tetragonal Ni-Pt-Zn compound NiPt₂Zn (P4/mmm) by AM05 → calculated band gap 0.00 eV